Simulation summary

According to PBEsol, SnHf2TiO8 in No. 156 has an energy of formation of -2.75 eV per atom.
At the MACE-MPA-0 (machine-learned potential) level, HfTiN2 in Pmmn shows a volume of 10.6 Å³ per atom.
At the HSE06@PBE level, Cl substituting for O in Si2N2O in Cmc21 (1 in 6) shows a calculated widest gap near the Fermi level of 4.374 eV, a calculated gap between filled and empty levels of 1.087 eV, a net spin moment of the cell of 1 μB and a largest spin moment on one atom of 0.166 μB.
According to optB88-vdW, As at the S position (As_S) in a sheet of Hf3Se5S (1/4 substitution) has a substitution energy of 2.72 eV.